According to GGA-PBEsol, silver nitrate (P2$_{1}$2$_{1}$2) has a relative energy vs. the R3c polymorph of 19.67 meV/atom.